{"compound": "intermetallic Mo4Ru3Co", "space_group": "#139", "method": "r²SCAN", "calculated energy band gap [eV]": 0.00}
{"compound": "SnPb2STeSe", "space_group": "#63", "method": "HSE06", "calculated energy band gap [eV]": 0.53}
{"compound": "VScB2O6", "space_group": "#148", "method": "HSE06", "calculated energy band gap [eV]": 3.43}
{"compound": "LuGeTe4", "space_group": "Cmc21", "system": "at 1.5 GPa", "method": "HSE06", "calculated energy band gap [eV]": 0.00}
{"compound": "Cd3ZnS4 (cadmium zinc sulfide)", "space_group": "#166", "system": "at p = 4 GPa", "method": "HSE06", "calculated energy band gap [eV]": 1.08}
{"compound": "PbMgZn2Te4 (lead magnesium zinc telluride)", "space_group": "#156", "method": "HSE06", "calculated energy band gap [eV]": 1.64}
{"compound": "Ga2BPAs2", "space_group": "#44", "system": "(001) in-plane biaxial strain of +1%", "method": "r²SCAN", "calculated energy band gap [eV]": 0.57}
{"compound": "LaScWO6 (lanthanum scandium tungsten oxide)", "space_group": "#149", "system": "in the LaAlWO6 lattice", "method": "DD-RSH-CAM", "calculated energy band gap [eV]": 5.81}